First-principles data

additional B atom in a-Ta4N5, averaged over cells by r2SCAN (remark: not checked against measurements; a most stable site has a host atom moved to another place, and a lower one may have been missed; the chain of hops may not join up in DFT; a learned potential made the glass) => zero-point vibrational energy correction to the activation energy of diffusion -0.05 eV
pristine Ge(100) in the p(2×2) buckled-dimer reconstruction after an uptake of 4.7 HCl nm⁻², recoil ejection of H from the surface, H atom 0.50 Å below the topmost atom, with 1 H-Ge bond to the surface, recoil along the outward surface normal, 1.28 nm² cell, 0 K by PBEsol on r2SCAN geometries (remark: the same calculation in r2SCAN missed its lab check on differences between elements' cohesive energies) => unrelaxed removal energy of neutral H (all atoms fixed) 3.24 eV
β-Ga2O3 in C2/m, No. 12, O-site N complexed with a native Ga interstitial, charge +1, spin 1/2, on the O site with 3 Ga at a mean 1.87 Å, about Cs symmetry, nucleus: O with 4 Ga at 1.89 to 2.18 Å, 3.06 Å from the atom with the most spin by HSE06 (remark: this charge is never the stable one) => Fermi contact hyperfine coupling a_iso of ¹⁷O -68.1 MHz, axial component of the ¹⁷O hyperfine tensor, (A∥ − A_iso)/2 -8.82 MHz, ¹⁷O quadrupolar coupling constant CQ -2.57 MHz, asymmetry of the EFG tensor 0.66, spin density integrated over the atom's Voronoi cell 0.060 electrons, PAW-sphere s spin population of the atom 0.008 electrons
gaseous MgCp(SH), name: (cyclopentadienyl)(sulfanyl)magnesium by binary-encounter-Bethe (BEB) theory on Hartree-Fock orbitals with an ωB97M-V threshold (remark: this method missed its lab check) => maximum total electron-impact ionization cross section 17.3 Å²